Simulation summary

[B3LYP] orthorhombic CsNbB2O6 (space group Pmn21): computed energy band gap = 5.39 eV
[r2SCAN+D4] orthorhombic Os2Si3 (space group Pbcn): ΔHf = -0.47 eV per atom [measured: formation enthalpy -49.5 kcal/mol (298 K)]